monoclinic ordered Ge₀.₅Sn₀.₅O₂ in C2, no. 5; PBEsol; mean bond length between the Sn site and its 4 nearest neighbours 1.945 Å
monoclinic ReMoPSb₃ in Cm, no. 8; MACE-MPA-0 (machine-learned potential) (remark: without LO-TO splitting); maximum zone-center phonon frequency (no LO-TO splitting) 260 1/cm
trigonal PdCo₂PtIn₂ in P3m1, no. 156; r2SCAN (remark: doubtful: the cells may differ in a second way, such as a distortion that only some of them made, so their differences needn't come from the stated change); density of states N(E) averaged over approximately EF ± 0.2 eV 0.493 states/eV per atom; spin polarization near the Fermi level -28.00 %; maximum site-projected spin moment 1.874 μB
rhombohedral cobalt(III) selenide in R3̄, no. 148; PBEsol; maximum site-projected spin moment 0.688 μB
La2PdAs2 in P63/mmc, at 1 GPa; PET-OMAD-S (machine-learned potential); volume 24.2 Å^3/atom
monoclinic LiSc₂OsO₆ in P2₁/c, no. 14, (001) plane strained biaxially by +1.5%; r²SCAN-L; maximum site-projected spin moment 1.979 μB
tetragonal TiRh₄Zn₂Ge in P4/mmm, no. 123, (001) plane strained biaxially by +2%; PBEsol; calculated bandgap energy 0.00 eV
triclinic C₄H₈N₁₀O₈ in P1̄, no. 2, under an applied pressure of 2 GPa; PET-OMat-S+D3(BJ) (machine-learned potential); lowest ω_opt(Γ) (< 0 if imaginary) 57.79 1/cm
SrRh2S6 in P-31m; PBEsol (remark: without LO-TO splitting); maximum zone-center phonon frequency (no LO-TO splitting) 320 1/cm
tetragonal MnFe₅Pt₂ in I4/mmm, no. 139; PET-OMat-S (machine-learned potential); Voigt–Reuss–Hill shear modulus 51.10 GPa; VRH Young's modulus 133.8 GPa; C11 225.2 GPa; C12 31.92 GPa; C13 102.8 GPa; C33 133.6 GPa
MgTiRh4Zn2 in P4/mmm, +1.2% shear strain between [100] and [001]; r2SCAN; mean nearest-neighbour (NN) spacing 2.597 Å; minimum first-shell distance around Ti 2.588 Å; maximum first-shell Ti–neighbour separation r_max 2.621 Å
orthorhombic Mg₃TeSe₂ in Immm, no. 71, (010) plane strained biaxially by +2%; HSE06; CBM effective mass 0.26 m_0
monoclinic La₃Cu₂Ga₂ in C2/m, no. 12; optPBE-vdW; density of states N(E) averaged over approximately EF ± 0.2 eV 0.936 states/eV per atom
rhombohedral Y₄Zn₃In in R3̄m, no. 166, (112̄0) plane strained biaxially by -2%; r2SCAN; volume 23.0 Å^3/atom
Mn5Co in P-62m; MEAM (force field); lowest ω_opt(Γ) (< 0 if imaginary) 118.2 1/cm
orthorhombic Nb₃V₅Ni in Imm2, no. 44; PBEsol; volume 14.2 Å^3/atom